Relaxed structures from a DFT study of H2 adsorbed on Mo(321) precovered with 7.2 Cl per nm²

They can include metastable forms and reference structures, such as a clean host or a free molecule. Learned potentials proposed many of the starting structures, and made any amorphous part.

A slab (Cl8H2Mo66), relaxed in rev-vdW-DF2 with the first 30 atoms held:
76
Lattice="9.9571 0 0 -1.9914 11.1768 0 0 0 25" pbc="T T F"
Mo 0 0 6
Mo 7.966 1.863 6
Mo 5.974 3.726 6
Mo 3.983 5.588 6
Mo 1.991 7.451 6
Mo 0 9.314 6
Mo 2.987 0.532 6.841
Mo 0.996 2.395 6.841
Mo 8.961 4.258 6.841
Mo 6.97 6.121 6.841
Mo 4.978 7.983 6.841
Mo 2.987 9.846 6.841
Mo 5.974 1.065 7.683
Mo 3.983 2.927 7.683
Mo 1.991 4.79 7.683
Mo 0 6.653 7.683
Mo 7.966 8.516 7.683
Mo 5.974 10.379 7.683
Mo 8.961 1.597 8.525
Mo 6.97 3.46 8.525
Mo 4.978 5.322 8.525
Mo 2.987 7.185 8.525
Mo 0.996 9.048 8.525
Mo -0.996 10.911 8.525
Mo 3.983 0.266 9.366
Mo 1.991 2.129 9.366
Mo 0 3.992 9.366
Mo 7.966 5.854 9.366
Mo 5.974 7.717 9.366
Mo 3.983 9.58 9.366
Mo 6.997 0.802 10.213
Mo 4.999 2.667 10.219
Mo 3.003 4.524 10.209
Mo 1.011 6.395 10.232
Mo -0.975 8.257 10.22
Mo 6.992 10.126 10.219
Mo 8.005 3.181 11.034
Mo 0.024 1.312 11.054
Mo 6.017 5.039 11.07
Mo 4.033 6.89 11.063
Mo 2.04 8.765 11.073
Mo 0.035 10.612 11.072
Mo 2.984 1.86 11.835
Mo 1.008 3.723 11.909
Mo -0.976 5.585 11.883
Mo 6.99 7.463 11.879
Mo 5.018 9.323 11.872
Mo 2.995 11.175 11.892
Mo 5.986 2.332 12.702
Mo 2.005 6.04 12.721
Mo 7.944 0.502 12.781
Mo 3.973 4.177 12.801
Mo 0.025 7.888 12.792
Mo 8.014 9.811 12.802
Mo 1.056 1.084 13.467
Mo 8.919 3.002 13.509
Mo 6.968 4.762 13.474
Mo 4.985 6.774 13.508
Mo 3.01 8.472 13.465
Mo 1.06 10.474 13.482
Mo 3.944 1.538 14.316
Mo 1.971 3.419 14.29
Mo 7.984 7.16 14.294
Mo 5.849 9.019 14.298
Mo -0.064 5.316 14.419
Mo 4.016 10.943 14.368
H 8.477 1.965 15.09
Cl 5.061 4.928 15.13
Cl 1.165 8.648 15.136
H 8.485 2.77 15.374
Cl 7.987 9.441 15.433
Cl 1.878 1.485 15.924
Cl 5.457 1.381 16.2
Cl 1.642 4.902 16.178
Cl 8.632 6.128 16.406
Cl 4.75 9.621 16.377

A slab (Cl8H2Mo66), relaxed in rev-vdW-DF2 with the first 30 atoms held:
76
Lattice="9.9571 0 0 -1.9914 11.1768 0 0 0 25" pbc="T T F"
Mo 0 0 6
Mo 7.966 1.863 6
Mo 5.974 3.726 6
Mo 3.983 5.588 6
Mo 1.991 7.451 6
Mo 0 9.314 6
Mo 2.987 0.532 6.841
Mo 0.996 2.395 6.841
Mo 8.961 4.258 6.841
Mo 6.97 6.121 6.841
Mo 4.978 7.983 6.841
Mo 2.987 9.846 6.841
Mo 5.974 1.065 7.683
Mo 3.983 2.927 7.683
Mo 1.991 4.79 7.683
Mo 0 6.653 7.683
Mo 7.966 8.516 7.683
Mo 5.974 10.379 7.683
Mo 8.961 1.597 8.525
Mo 6.97 3.46 8.525
Mo 4.978 5.322 8.525
Mo 2.987 7.185 8.525
Mo 0.996 9.048 8.525
Mo -0.996 10.911 8.525
Mo 3.983 0.266 9.366
Mo 1.991 2.129 9.366
Mo 0 3.992 9.366
Mo 7.966 5.854 9.366
Mo 5.974 7.717 9.366
Mo 3.983 9.58 9.366
Mo 6.995 0.801 10.21
Mo 4.997 2.669 10.212
Mo 3.008 4.534 10.202
Mo 1.005 6.396 10.224
Mo -0.976 8.262 10.217
Mo 6.988 10.132 10.229
Mo 0.033 1.307 11.085
Mo 8.011 3.167 11.062
Mo 6.017 5.041 11.065
Mo 4.031 6.894 11.057
Mo 2.032 8.76 11.074
Mo 0.034 10.614 11.077
Mo 3.006 1.869 11.796
Mo 1.009 3.717 11.908
Mo -0.976 5.607 11.864
Mo 6.984 7.456 11.877
Mo 5.009 9.337 11.88
Mo 2.995 11.172 11.898
Mo 5.965 2.321 12.711
Mo 1.998 6.032 12.716
Mo 7.934 0.478 12.83
Mo 3.989 4.191 12.778
Mo 0.033 7.876 12.809
Mo 8.009 9.751 12.788
Mo 1.017 1.065 13.495
Mo 8.934 3.095 13.506
Mo 6.983 4.745 13.472
Mo 4.978 6.78 13.504
Mo 2.991 8.481 13.465
Mo 1.011 10.534 13.489
Mo 3.958 1.602 14.31
Mo 2.05 3.338 14.251
Mo 7.998 7.137 14.296
Mo 5.827 8.996 14.305
Mo -0.054 5.287 14.429
Mo 3.961 10.882 14.392
Cl 9.017 1.283 15.139
Cl 5.074 4.943 15.135
Cl 1.138 8.677 15.12
Cl 7.962 9.35 15.469
Cl 5.186 1.252 16.304
Cl 1.485 4.482 16.261
Cl 8.687 6.142 16.413
Cl 4.746 9.602 16.394
H 1.99 0.534 17.438
H 1.347 0.296 17.746

A slab (Cl8H2Mo66), relaxed in rev-vdW-DF2 with the first 30 atoms held:
76
Lattice="9.9571 0 0 -1.9914 11.1768 0 0 0 25" pbc="T T F"
Mo 0 0 6
Mo 7.966 1.863 6
Mo 5.974 3.726 6
Mo 3.983 5.588 6
Mo 1.991 7.451 6
Mo 0 9.314 6
Mo 2.987 0.532 6.841
Mo 0.996 2.395 6.841
Mo 8.961 4.258 6.841
Mo 6.97 6.121 6.841
Mo 4.978 7.983 6.841
Mo 2.987 9.846 6.841
Mo 5.974 1.065 7.683
Mo 3.983 2.927 7.683
Mo 1.991 4.79 7.683
Mo 0 6.653 7.683
Mo 7.966 8.516 7.683
Mo 5.974 10.379 7.683
Mo 8.961 1.597 8.525
Mo 6.97 3.46 8.525
Mo 4.978 5.322 8.525
Mo 2.987 7.185 8.525
Mo 0.996 9.048 8.525
Mo -0.996 10.911 8.525
Mo 3.983 0.266 9.366
Mo 1.991 2.129 9.366
Mo 0 3.992 9.366
Mo 7.966 5.854 9.366
Mo 5.974 7.717 9.366
Mo 3.983 9.58 9.366
Mo 6.992 0.801 10.209
Mo 4.996 2.672 10.22
Mo 3.007 4.525 10.211
Mo 1.014 6.394 10.238
Mo -0.969 8.243 10.211
Mo 6.989 10.121 10.232
Mo 0.022 1.318 11.041
Mo 8.003 3.18 11.032
Mo 6.014 5.045 11.079
Mo 4.035 6.896 11.069
Mo 2.035 8.766 11.079
Mo 0.039 10.612 11.061
Mo 2.982 1.86 11.836
Mo 1.013 3.72 11.898
Mo -0.975 5.586 11.884
Mo 6.993 7.463 11.9
Mo 5 9.326 11.865
Mo 2.998 11.175 11.892
Mo 5.988 2.33 12.694
Mo 2.01 6.048 12.723
Mo 7.989 9.817 12.723
Mo 7.944 0.488 12.789
Mo 3.974 4.182 12.802
Mo -0.013 7.904 12.818
Mo 1.033 1.047 13.467
Mo 8.927 2.984 13.49
Mo 6.968 4.771 13.47
Mo 4.991 6.799 13.515
Mo 3.019 8.486 13.472
Mo 1.032 10.475 13.488
Mo 3.927 1.538 14.311
Mo 1.961 3.414 14.284
Mo 7.978 7.177 14.341
Mo -0.048 5.278 14.389
Mo 5.929 9.042 14.36
Mo 4.013 10.95 14.351
H 8.47 1.986 15.096
Cl 5.051 4.937 15.115
Cl 1.112 8.656 15.132
H 8.475 2.793 15.359
Cl 1.855 1.472 15.91
Cl 7.729 8.951 16.031
Cl 5.464 1.403 16.178
Cl 1.666 4.914 16.164
Cl 4.584 9.579 16.341
Cl 8.545 5.844 16.351

A slab (Cl8H2Mo66), relaxed in rev-vdW-DF2 with the first 30 atoms held:
76
Lattice="9.9571 0 0 -1.9914 11.1768 0 0 0 25" pbc="T T F"
Mo 0 0 6
Mo 7.966 1.863 6
Mo 5.974 3.726 6
Mo 3.983 5.588 6
Mo 1.991 7.451 6
Mo 0 9.314 6
Mo 2.987 0.532 6.841
Mo 0.996 2.395 6.841
Mo 8.961 4.258 6.841
Mo 6.97 6.121 6.841
Mo 4.978 7.983 6.841
Mo 2.987 9.846 6.841
Mo 5.974 1.065 7.683
Mo 3.983 2.927 7.683
Mo 1.991 4.79 7.683
Mo 0 6.653 7.683
Mo 7.966 8.516 7.683
Mo 5.974 10.379 7.683
Mo 8.961 1.597 8.525
Mo 6.97 3.46 8.525
Mo 4.978 5.322 8.525
Mo 2.987 7.185 8.525
Mo 0.996 9.048 8.525
Mo -0.996 10.911 8.525
Mo 3.983 0.266 9.366
Mo 1.991 2.129 9.366
Mo 0 3.992 9.366
Mo 7.966 5.854 9.366
Mo 5.974 7.717 9.366
Mo 3.983 9.58 9.366
Mo 6.986 0.809 10.217
Mo 4.996 2.679 10.22
Mo 3.003 4.526 10.211
Mo 1.019 6.405 10.211
Mo -0.98 8.273 10.229
Mo 6.983 10.109 10.215
Mo 7.988 3.175 11.036
Mo 0.037 1.308 11.052
Mo 6.005 5.035 11.08
Mo 4.033 6.894 11.057
Mo 2.031 8.781 11.081
Mo 0.046 10.617 11.098
Mo -0.98 5.58 11.804
Mo 5 0.002 11.871
Mo 3.008 1.869 11.897
Mo 1.005 3.755 11.86
Mo 6.994 7.455 11.923
Mo 5.025 9.327 11.863
Mo 7.986 0.458 12.743
Mo 1.986 6.042 12.726
Mo 6.024 2.304 12.787
Mo 3.966 4.193 12.813
Mo 0.021 7.873 12.77
Mo 7.963 9.791 12.818
Mo 1.001 1.196 13.433
Mo 8.973 3.007 13.471
Mo 6.977 4.806 13.487
Mo 4.95 6.798 13.498
Mo 3.032 8.472 13.455
Mo 1.006 10.456 13.625
Mo 3.854 1.524 14.297
Mo -0.022 5.33 14.319
Mo 8.011 7.031 14.264
Mo 4.072 10.905 14.276
Mo 1.942 3.424 14.421
Mo 5.902 8.992 14.457
H 8.825 1.954 15.081
Cl 4.991 4.992 15.137
Cl -1.109 10.632 15.116
Cl 1.257 8.51 15.173
H 8.627 2.741 15.345
Cl 5.999 1.924 15.438
Cl 7.237 7.918 16.332
Cl 2.822 2.189 16.394
Cl 1.066 4.874 16.367
Cl 4.753 9.953 16.419

A slab (Cl8H2Mo66), relaxed in rev-vdW-DF2 with the first 30 atoms held:
76
Lattice="9.9571 0 0 -1.9914 11.1768 0 0 0 25" pbc="T T F"
Mo 0 0 6
Mo 7.966 1.863 6
Mo 5.974 3.726 6
Mo 3.983 5.588 6
Mo 1.991 7.451 6
Mo 0 9.314 6
Mo 2.987 0.532 6.841
Mo 0.996 2.395 6.841
Mo 8.961 4.258 6.841
Mo 6.97 6.121 6.841
Mo 4.978 7.983 6.841
Mo 2.987 9.846 6.841
Mo 5.974 1.065 7.683
Mo 3.983 2.927 7.683
Mo 1.991 4.79 7.683
Mo 0 6.653 7.683
Mo 7.966 8.516 7.683
Mo 5.974 10.379 7.683
Mo 8.961 1.597 8.525
Mo 6.97 3.46 8.525
Mo 4.978 5.322 8.525
Mo 2.987 7.185 8.525
Mo 0.996 9.048 8.525
Mo -0.996 10.911 8.525
Mo 3.983 0.266 9.366
Mo 1.991 2.129 9.366
Mo 0 3.992 9.366
Mo 7.966 5.854 9.366
Mo 5.974 7.717 9.366
Mo 3.983 9.58 9.366
Mo 6.995 0.802 10.21
Mo 4.997 2.669 10.212
Mo 3.008 4.534 10.202
Mo 1.005 6.396 10.224
Mo -0.976 8.262 10.217
Mo 6.988 10.132 10.229
Mo 0.033 1.307 11.085
Mo 8.011 3.167 11.062
Mo 6.017 5.041 11.065
Mo 4.031 6.894 11.057
Mo 2.032 8.76 11.074
Mo 0.034 10.614 11.077
Mo 3.006 1.869 11.796
Mo 1.009 3.717 11.908
Mo -0.976 5.607 11.864
Mo 6.984 7.456 11.877
Mo 5.009 9.337 11.88
Mo 2.995 11.173 11.898
Mo 5.965 2.321 12.711
Mo 1.999 6.032 12.716
Mo 7.934 0.478 12.83
Mo 3.989 4.191 12.778
Mo 0.033 7.876 12.809
Mo 8.009 9.751 12.789
Mo 1.017 1.065 13.495
Mo 8.934 3.095 13.506
Mo 6.983 4.745 13.472
Mo 4.978 6.78 13.504
Mo 2.991 8.481 13.465
Mo 1.011 10.534 13.489
Mo 3.959 1.603 14.31
Mo 2.05 3.338 14.251
Mo 7.999 7.137 14.296
Mo 5.827 8.996 14.305
Mo -0.054 5.287 14.429
Mo 3.961 10.882 14.392
Cl 9.017 1.283 15.14
Cl 5.074 4.943 15.135
Cl 1.139 8.678 15.12
Cl 7.962 9.35 15.469
Cl 5.188 1.252 16.304
Cl 1.485 4.483 16.261
Cl 8.688 6.143 16.413
Cl 4.746 9.602 16.394
H 2.072 0.477 17.42
H 1.405 0.321 17.73

A slab (Cl8H2Mo66), relaxed in rev-vdW-DF2 with the first 30 atoms held:
76
Lattice="9.9571 0 0 -1.9914 11.1768 0 0 0 22.5" pbc="T T F"
Mo 0 0 6
Mo 7.966 1.863 6
Mo 5.974 3.726 6
Mo 3.983 5.588 6
Mo 1.991 7.451 6
Mo 0 9.314 6
Mo 2.987 0.532 6.841
Mo 0.996 2.395 6.841
Mo 8.961 4.258 6.841
Mo 6.97 6.121 6.841
Mo 4.978 7.983 6.841
Mo 2.987 9.846 6.841
Mo 5.974 1.065 7.683
Mo 3.983 2.927 7.683
Mo 1.991 4.79 7.683
Mo 0 6.653 7.683
Mo 7.966 8.516 7.683
Mo 5.974 10.379 7.683
Mo 8.961 1.597 8.525
Mo 6.97 3.46 8.525
Mo 4.978 5.322 8.525
Mo 2.987 7.185 8.525
Mo 0.996 9.048 8.525
Mo -0.996 10.911 8.525
Mo 3.983 0.266 9.366
Mo 1.991 2.129 9.366
Mo 0 3.992 9.366
Mo 7.966 5.854 9.366
Mo 5.974 7.717 9.366
Mo 3.983 9.58 9.366
Mo 6.995 0.803 10.208
Mo 4.998 2.671 10.212
Mo 3.011 4.531 10.197
Mo 1.002 6.394 10.221
Mo -0.976 8.258 10.22
Mo 6.99 10.129 10.23
Mo 0.035 1.304 11.079
Mo 8.007 3.173 11.065
Mo 6.018 5.04 11.076
Mo 4.033 6.894 11.054
Mo 2.033 8.761 11.07
Mo 0.034 10.615 11.075
Mo 3.009 1.866 11.793
Mo 1.014 3.719 11.9
Mo -0.992 5.608 11.881
Mo 6.986 7.443 11.886
Mo 5.016 9.346 11.877
Mo 3 11.172 11.894
Mo 5.966 2.329 12.713
Mo 1.988 6.04 12.708
Mo 7.938 0.485 12.83
Mo 3.98 4.192 12.78
Mo 0.033 7.882 12.803
Mo 8.009 9.744 12.794
Mo 1.023 1.057 13.49
Mo 8.979 3.085 13.47
Mo 4.973 6.799 13.493
Mo 2.992 8.487 13.46
Mo 1.019 10.535 13.491
Mo 6.991 4.723 13.56
Mo 2.049 3.328 14.248
Mo 3.965 1.596 14.308
Mo 8.018 7.131 14.317
Mo 5.83 9 14.303
Mo -0.001 5.31 14.425
Mo 3.966 10.89 14.392
Cl 9.033 1.288 15.142
Cl 4.796 5.036 15.126
Cl 1.153 8.685 15.126
H 7.009 3.406 15.41
Cl 7.972 9.366 15.45
H 7.245 4.049 15.78
Cl 5.157 1.236 16.323
Cl 1.454 4.418 16.281
Cl 8.791 6.22 16.439
Cl 4.762 9.612 16.394

A slab (Cl8H2Mo66), relaxed in rev-vdW-DF2 with the first 30 atoms held:
76
Lattice="9.9571 0 0 -1.9914 11.1768 0 0 0 22.5" pbc="T T F"
Mo 0 0 6
Mo 7.966 1.863 6
Mo 5.974 3.726 6
Mo 3.983 5.588 6
Mo 1.991 7.451 6
Mo 0 9.314 6
Mo 2.987 0.532 6.841
Mo 0.996 2.395 6.841
Mo 8.961 4.258 6.841
Mo 6.97 6.121 6.841
Mo 4.978 7.983 6.841
Mo 2.987 9.846 6.841
Mo 5.974 1.065 7.683
Mo 3.983 2.927 7.683
Mo 1.991 4.79 7.683
Mo 0 6.653 7.683
Mo 7.966 8.516 7.683
Mo 5.974 10.379 7.683
Mo 8.961 1.597 8.525
Mo 6.97 3.46 8.525
Mo 4.978 5.322 8.525
Mo 2.987 7.185 8.525
Mo 0.996 9.048 8.525
Mo -0.996 10.911 8.525
Mo 3.983 0.266 9.366
Mo 1.991 2.129 9.366
Mo 0 3.992 9.366
Mo 7.966 5.854 9.366
Mo 5.974 7.717 9.366
Mo 3.983 9.58 9.366
Mo 6.998 0.799 10.208
Mo 4.996 2.67 10.206
Mo 3.008 4.532 10.201
Mo 1.006 6.394 10.227
Mo -0.975 8.266 10.22
Mo 6.99 10.134 10.232
Mo 0.042 1.307 11.109
Mo 8.016 3.163 11.062
Mo 6.022 5.041 11.063
Mo 4.029 6.897 11.054
Mo 2.034 8.761 11.073
Mo 0.025 10.62 11.092
Mo 3.005 1.868 11.803
Mo 1.011 3.708 11.916
Mo -0.972 5.609 11.86
Mo 6.989 7.454 11.878
Mo 5.014 9.332 11.876
Mo 3.009 11.171 11.886
Mo 5.961 2.324 12.701
Mo 1.998 6.028 12.714
Mo 7.936 0.468 12.817
Mo 4 4.203 12.752
Mo 0.029 7.878 12.814
Mo 8.013 9.755 12.802
Mo 8.93 3.105 13.507
Mo 6.988 4.746 13.471
Mo 4.98 6.775 13.502
Mo 2.993 8.473 13.465
Mo 1.043 10.527 13.477
Mo 1.082 1.077 13.643
Mo 3.998 1.63 14.3
Mo 2.081 3.359 14.262
Mo 8.001 7.13 14.302
Mo 5.819 8.985 14.304
Mo -0.045 5.285 14.434
Mo 3.964 10.88 14.385
Cl 8.778 1.302 15.116
Cl 5.089 4.95 15.141
Cl 1.141 8.672 15.115
Cl 7.934 9.321 15.502
H 1.573 0.303 15.634
H 1.403 1.052 15.839
Cl 5.198 1.25 16.309
Cl 1.502 4.502 16.27
Cl 8.683 6.125 16.416
Cl 4.718 9.58 16.39
